First-principles data

Compound; Symmetry; Theory; Result; measured
C11H11N3O2S; P-1; r2SCAN+rVV10; "energy above the convex hull 236 meV/atom; atomization energy per atom 4.91 eV/atom; density 1.54 g/cm³"; -
Tl2CaThSe4; P2/m; r2SCAN+rVV10; "energy above the convex hull 18 meV/atom; atomization energy per atom 4.52 eV/atom; density 6.86 g/cm³; E_form (SOC) -1.477 eV/atom"; -
FrNa5P2; Immm; r2SCAN+rVV10; "energy above the convex hull 30 meV/atom; density 2.68 g/cm³; E_form (SOC) -0.405 eV/atom"; -
U3O8 (triuranium octaoxide); Cmmm; r2SCAN+U; "energy above the convex hull 6 meV/atom; density 8.28 g/cm³"; U3O8 (α, Amm2): density 8.3 g/cm³ (theoretical density)